DFT results

GGA-PBE predicts that the (11-20) surface plane of CsF2Na (R-3m) (5.7 Å slab) has a mean distance to the nearest neighbour of 2.466 Å, a distance between the film's outermost nuclei of 4.413 Å and a shortest distance between two atoms of 2.250 Å.
GGA-PBEsol predicts that the (11-20) surface plane of N2NbTa (P-6m2) (8.9 Å slab) has a mean distance to the nearest neighbour of 2.103 Å, a distance between the film's outermost nuclei of 7.346 Å and a shortest distance between two atoms of 2.004 Å.
GGA-PBE gives the (110) surface plane of MoSi4W (P4/mmm) (6.8 Å slab) a mean distance to the nearest neighbour of 2.558 Å, a distance between the film's outermost nuclei of 4.657 Å and a shortest distance between two atoms of 2.523 Å.
r²SCAN predicts that the (0001) surface plane of β-tungsten silicide (11.0 Å slab) has a mean distance to the nearest neighbour of 2.496 Å, a distance between the film's outermost nuclei of 8.938 Å and a shortest distance between two atoms of 2.429 Å.